Simulation summary

| crystal | space group | functional | reflectance (450 nm) [%] | reflectance (550 nm) [%] | reflectance (633 nm) [%] | reflectance (650 nm) [%] |
|---|---|---|---|---|---|---|
| BiN4U3 | No. 123 | DFT (r2SCAN) | 41 | 42 | 43 | 43 |
| PdSb2Zr6 | No. 189 | DFT (r2SCAN) | 49 | 54 | 53 | 53 |
| Ga2Pd3Y | No. 191 | DFT (r2SCAN) | 38 | 58 | 60 | 61 |
| NbZn7 | No. 225 | DFT (r2SCAN) | 51 | 44 | 44 | 45 |
| LaMg4Cu | Pmma | DFT (r2SCAN) | 66 | 69 | 69 | 69 |
| B2SiV5 T2 phase | - | DFT (r2SCAN) | 51 | 50 | 54 | 54 |
| AgAu6Sn | No. 38 | DFT (r2SCAN) | 56 | 73 | 79 | 80 |
| AsNi2Se3 | No. 164 | r²SCAN+rVV10 | 61 | 63 | 62 | 62 |
| La3Pd8Sr | No. 156 | DFT (r2SCAN) | 52 | 53 | 53 | 54 |
| CaFeSc3 | No. 221 | DFT (r2SCAN) | 59 | 53 | 55 | 55 |
| mercury sulfide (HgS) | No. 136 | r²SCAN+rVV10 | 27 | 25 | 24 | 24 |
| Ba4F19Zn6 | No. 197 | DFT (r2SCAN) | 3 | 2 | 1 | 1 |
| Al3Os2 | No. 139 | DFT (r2SCAN) | 38 | 38 | 33 | 32 |
| CuGe2La2Rh | No. 187 | DFT (r2SCAN) | 47 | 42 | 49 | 56 |
| LaYRhIr | F-43m | DFT (r2SCAN) | 44 | 48 | 52 | 53 |
| Ca6P2Pt | No. 189 | r²SCAN+rVV10 | 27 | 30 | 36 | 37 |
| Ca2GaSi2 | No. 12 | DFT (r2SCAN) | 44 | 41 | 37 | 36 |
| Al2Cu5 | No. 66 | DFT (r2SCAN) | 48 | 77 | 80 | 80 |
| AsBiHg | No. 160 | r²SCAN+rVV10 | 61 | 56 | 50 | 50 |
| AuCRuY2 | No. 123 | DFT (r2SCAN) | 51 | 44 | 49 | 50 |
| EuNaTl2 | No. 225 | DFT (r2SCAN) | 59 | 71 | 75 | 76 |
| C2Cr3Ga2Nb | No. 156 | DFT (r2SCAN) | 47 | 52 | 51 | 50 |
| AsInTe2Y4 | No. 10 | r²SCAN+rVV10 | 33 | 33 | 34 | 34 |
| NiPt2 | I4/mmm | DFT (r2SCAN) | 67 | 70 | 71 | 71 |